| formula | space group | functional | remark | mean energy to give off all its H2 by the RPA [eV per molecule] |
|---|---|---|---|---|
| LiBH$_3$ | #12 | the RPA on a reaction (on r2SCAN's orbitals, with some energies from r2SCAN) | from its rivals | 0.93 |
| Rb$_2$LiAlH$_6$ | #164 | the RPA on a reaction (on r2SCAN's orbitals) | - | 1.07 |
| Na$_2$MgH$_4$ | #139 | the RPA on a reaction (on r2SCAN's orbitals, with some energies from r2SCAN+rVV10) | from its rivals | 1.15 |
| LiFeAlH$_6$ | #173 | the RPA on a reaction (on r2SCAN's orbitals) | - | 0.41 |
| LaMg$_2$H$_7$ | #92 | the RPA on a reaction (on r2SCAN's orbitals) | - | 1.02 |
| Na$_3$(BH$_4$)$_2$ | #166 | the RPA on a reaction (on r2SCAN's orbitals, with some energies from r2SCAN+rVV10) | from its rivals | 1.09 |